Q: What does RPBE on rescaled rev-vdW-DF2 geometries give for the TiSi(210) surface (Si/Ti-terminated) containing one Ti_Si defect at a depth of 5.0 Å (axes b < c < a) (remark: the same calculation in rev-vdW-DF2 missed its lab check on pure metals)?
A: The substitutional energy of Ti at the Si site (μ_Ti and μ_Si from the pure solids) is 2.63 eV.

Task: estimate the RPBE on rescaled rev-vdW-DF2 geometries result for the Si-terminated C49-TiSi2(021) surface with one Si atom 5.4 Å below it replaced by Ti (axes a < c < b) (remark: the same calculation in rev-vdW-DF2 missed its lab check on pure metals; the real surface would probably be partly covered by its own adatoms).
Answer: substitutional energy of Ti at the Si site (μ_Ti and μ_Si from the pure solids) 0.59 eV

Q: What does RPBE on r2SCAN geometries give for amorphous Hf41Si11N48 with one Hf atom replaced by B (mean over sites) (remark: not checked against measurements; a learned potential made the glass)?
A: The energy of substitution with B and Hf chemical potentials taken from the bulk elements is 2.59 eV.

Task: estimate the BEEF-vdW on rescaled rev-vdW-DF2 geometries result for Pd in place of one Si atom 4.1 Å below the Si-terminated NbSi2(10-12) surface (remark: the same calculation in rev-vdW-DF2 missed its lab check on pure metals).
Answer: substitutional energy of Pd at the Si site (μ_Pd and μ_Si from the pure solids) 1.54 eV

Task: estimate the DFT (r2SCAN) result for amorphous Ni55W45 with one Ni atom replaced by K (mean over sites) (remark: not checked against measurements; a learned potential made the glass).
Answer: energy of substitution with K and Ni chemical potentials taken from the bulk elements 6.31 eV

Q: What does BEEF-vdW on rescaled rev-vdW-DF2 geometries give for Zr substituting for one Cu atom at a depth of 3.7 Å in Cu(110) (remark: the same calculation in rev-vdW-DF2 missed its lab check on pure metals)?
A: The substitutional energy of Zr at the Cu site (μ_Zr and μ_Cu from the pure solids) is 0.45 eV.

Task: estimate the BEEF-vdW on rescaled rev-vdW-DF2 geometries result for the RuAl(110) slab with one I atom substituted at the Al site 4.2 Å below its Al/Ru-terminated surface (remark: the same calculation in rev-vdW-DF2 missed its lab check on pure metals).
Answer: substitution energy of I for Al (I referenced to gas-phase HI minus ½ H2, Al to solid Al) 3.36 eV

Q: What does PBEsol on r2SCAN geometries give for V on Ti's site in amorphous Ti38B25N37 (mean over sites) (remark: not checked against measurements; a learned potential made the glass)?
A: The energy of substitution with V and Ti chemical potentials taken from the bulk elements is 1.00 eV.